Computed values

CrCo₃ (I4/mmm) | MEAM (force field) (remark: without LO-TO splitting) | highest optical phonon frequency at Γ: 226 cm^-1